Within r2SCAN+D3, AgH2Zr2 (I4/mmm) is found to have a V/N of 13 Å3/atom.

The (211) facet of CsCl-type AlPd was studied in DFT-r2SCAN, where its WF equals 4.4 eV.